Calculated properties

At the GGA-PBEsol level, orthorhombic Ca2CdAsSb [Cmc2_1] shows a hole eff. mass (directional harmonic avg.) of 0.271 m_e, a VRH shear modulus G of 25.28 GPa, a Young's modulus E in the Hill approximation of 63.49 GPa, a Hill-averaged Poisson ratio of 0.256 and an aggregate compressional wave velocity VP of 4.004 km s⁻¹.